Simulation summary

| crystal | space group | case | method | remark | result |
|---|---|---|---|---|---|
| α-Al2O3 | R-3c | Cl on O's site next to N on O's site, in its lowest form at each charge | HSE06 | the supercell may bias an open shell's anisotropy; not checked against measurements | ΔE$_{form}$ at ε$_{vol}$ = -1.5% (hydrostatic), q = +1, E$_{F}$ at VBM 331 meV; ΔE$_{form}$ at ε$_{vol}$ = +1.5% (hydrostatic), q = +1, E$_{F}$ at VBM -324 meV; E$_{form}$(ε$_{biax}$ = -2%) − E$_{form}$(ε$_{biax}$ = 0), (001) plane, q = +1, E$_{F}$ = E$_{V}$ 748 meV; E$_{form}$(ε$_{biax}$ = +2%) − E$_{form}$(ε$_{biax}$ = 0), (001) plane, q = +1, E$_{F}$ = E$_{V}$ -524 meV; E$_{form}$(ε = -1%) − E$_{form}$(ε = 0), uniaxial σ ∥ [100], q = +1, E$_{F}$ = E$_{V}$, lowest-energy orientation 116 meV; E$_{form}$(ε = +1%) − E$_{form}$(ε = 0), uniaxial σ ∥ [100], q = +1, E$_{F}$ = E$_{V}$, lowest-energy orientation -99 meV |
| HZO | Pc, #7 | carbon substitutional on oxygen neighboring an yttrium substitutional on hafnium ($\mathrm{C_{O}}$–$\mathrm{Y_{Hf}}$), an ordered alloy, in its lowest form at each charge | HSE06 | not checked against measurements | ΔE$_{form}$ at ε$_{vol}$ = -1.5% (hydrostatic), q = -1, E$_{F}$ at VBM 219 meV; ΔE$_{form}$ at ε$_{vol}$ = +1.5% (hydrostatic), q = -1, E$_{F}$ at VBM -205 meV; E$_{form}$(ε$_{biax}$ = -2%) − E$_{form}$(ε$_{biax}$ = 0), (001) plane, q = -1, E$_{F}$ = E$_{V}$ 165 meV; ΔE$_{f}$ (q = -1, E$_{F}$ = E$_{VBM}$) at -1% strain under uniaxial stress along [100] 53 meV; ΔE$_{f}$ (q = -1, E$_{F}$ = E$_{VBM}$) at +1% strain under uniaxial stress along [100] -49 meV |
| wurtzite aluminum nitride | P6$_{3}$mc, #186 | gallium substitutional on aluminum neighboring a sulfur substitutional on nitrogen ($\mathrm{Ga_{Al}}$–$\mathrm{S_{N}}$), in its lowest form at each charge | HSE06 | not checked against measurements | ΔE$_{form}$ at ε$_{vol}$ = -1.5% (hydrostatic), q = -1, E$_{F}$ at VBM 398 meV; ΔE$_{form}$ at ε$_{vol}$ = +1.5% (hydrostatic), q = -1, E$_{F}$ at VBM -393 meV; E$_{form}$(ε$_{biax}$ = -2%) − E$_{form}$(ε$_{biax}$ = 0), (001) plane, q = -1, E$_{F}$ = E$_{V}$ 795 meV; E$_{form}$(ε$_{biax}$ = +2%) − E$_{form}$(ε$_{biax}$ = 0), (001) plane, q = -1, E$_{F}$ = E$_{V}$ -857 meV; E$_{form}$(ε = -1%) − E$_{form}$(ε = 0), uniaxial σ ∥ [100], q = -1, E$_{F}$ = E$_{V}$, lowest-energy orientation 148 meV; E$_{form}$(ε = +1%) − E$_{form}$(ε = 0), uniaxial σ ∥ [100], q = -1, E$_{F}$ = E$_{V}$, lowest-energy orientation -157 meV |